Simulation summary

Within WC, ZnCoRe2 (space group P4mm) is found to have a density of states within about 0.2 eV of the Fermi level of 0.770 states/eV per atom, a mean Fermi velocity of 2.781 10⁵ m/s, a spin polarisation near the Fermi level of 2.00 % and a largest spin moment on one atom of 0.857 μB. Within BEEF-vdW, CdHgSeTe (space group Pm) is found to have a formation energy of -0.28 eV/atom. Ni2RhTa (space group P4/mmm) was studied in WC, where its density of states within about 0.2 eV of the Fermi level equals 0.354 states/eV per atom and its mean Fermi velocity equals 2.522 10⁵ m/s. Within HSE06, Rb2I2BrCl3 (space group R3m) is found to have a computed band gap of 2.99 eV.